DFT results

ordered PbZr0.5Hf0.5O3 in R3m (uniaxially strained by +0.8% along [0001]) was studied in DFT-r2SCAN, where its mean atomic volume equals 14.5 Å³ per atom.